DFT results

Compound; Space group; Case; Functional; Remark; Result
PbSn2ZnSe2S2; Cm; -; HLE16; -; "mean electronic dielectric constant ε_∞ 7.575; n_∞ (orientational average) 2.752"
VAgBaKSe4; I-4, #82; -; MGGAC; -; "mean density of states in a window of roughly ±0.2 eV centred on E_F 0.144 states/eV per atom; electron spin polarization in an energy window around E_F 97.72 %; largest atomic spin magnetic moment 1.239 μB"
NbAlO4; I4_1md, #109; +1.5% shear strain between [001] and [100]; TM; -; "strain-induced change in total energy 0.753 meV per atom; tangential stress 1.484 GPa"
GeTe2; I4/mmm, #139; -; r2SCAN+rVV10; doubtful; mean density of states in a window of roughly ±0.2 eV centred on E_F 0.388 states/eV per atom